C16H10CdN6S2 (P-1) | r2SCAN+rVV10 | mean on site force constant (Cd): 98 N/m | mean on site force constant (C): 790 N/m | mean on site force constant (N): 588 N/m | mean on site force constant (H): 231 N/m | mean on site force constant (S): 216 N/m